Crystal  Method  Remark  Transition-state Si–I bond length for the bond being broken [Å]  ν_imag of the transition state (magnitude, slab frozen) [cm-1]  Q_ads^TS (Bader, net) [e]  ΔE_ZPE‡ for the forward reaction [eV]
the reaction cyclo[C(CH3)(SiI3)CHCHCHCH]* → cyclo[C(CH3)(SiI2)CHCHCHCH]* + I* on Si-terminated HfSi(210) (axes b < c < a)  rev-vdW-DF2  the barrier may be too low, as DFT didn't follow the whole path; it probably has a faster way to split  3.48  5  -1.21  0.00
SiFI2* dissociation to SiFI* and I* on NiSi(010) with mixed Ni/Si termination (indexed with b < a < c)  rev-vdW-DF2  -  2.77  20  -0.10  0.00